Within r²SCAN, Rb2WMo2O10 (P212121, orthorhombic) is found to have a theoretical energy gap of 3.4 eV.